Computed values

Within DFT-PBEsol, a neutral vacancy on the O sublattice (next to 1 Nb and 1 Ti) in Ba2NbTiO6 (P4/mmm) (periodic cell with 30 atoms) is found to have a near-Fermi-level density of states (DOS, window half-width ≈ 0.4 eV) of 0.310 states/eV per atom.
Within DFT (LDA), a (010)-oriented surface of B27 TiSi (thickness t = 3.6 Å) is found to have a surface energy σ of 2.3 J/m².
Within PET-OMAD-S (machine-learned potential), GaScAl2B2N6 (Cm) is found to have an average volume per atom of 10 Å^3/atom.
Within DFT-PBE, Sn3SiGe2C2 (Cmm2) is found to have an E_f of 0.5 eV atom⁻¹.
A (010)-oriented surface of CdTaVO6 (Cm) (thickness t = 3.7 Å) was studied in DFT-PBEsol, where its calculated Eg (direct) equals 2.675 eV.
The (110) surface of MoB4 (Immm) (10.2 Å film) was studied in PW91, where its near-Fermi-level density of states (DOS, window half-width ≈ 0.2 eV) equals 0.247 states/eV per atom.
Within DFT-PBE, a two-dimensional crystal of BP is found to have a maximum zone-centre vibrational frequency of the computational cell of 955.0 cm-1.
Within r2SCAN+rVV10, a (010)-oriented surface of RuAs4 (P21/c) (thickness t = 10.2 Å) is found to have an ionization energy of 5.0 eV.
Within DFT-PBE, Ge substituting for As in In4As3P (P-43m) (1 in 12) (remark: doubtful) is found to have a ΔE_sub of 1.2 eV.
A substitutional Sn impurity at the Bi site in a sheet of BiSbS3 (1/4 substitution) was studied in LAK, where its calculated largest gap near EF equals 0.412 eV and its calculated energy of the lowest unoccupied state relative to the highest occupied state equals 0.172 eV.
Ti3WC2 (Ima2) was studied in DFT-r2SCAN, where its near-Fermi-level density of states (DOS, window half-width ≈ 0.4 eV) equals 0.619 states/eV per atom.
The (11-20) surface of Pb2SSe (R-3m) (4.3 Å film) was studied in DFT-PBE, where its surface energy σ equals 0.2 J/m².